crystal; symmetry; system; functional; specific surface energy [J m-2]
rhombohedral Mo3C2; No. 167; (01-12) facet; r²SCAN; 2.37